Simulation summary

We ran BLYP on BaCaNiSbO6 [F-43m, #216] (remark: doubtful: the average over energy may be far from the value at the Fermi level itself, and can even change the other way) and found that its density of states within about 0.4 eV of the Fermi level is 0.331 states/eV per atom.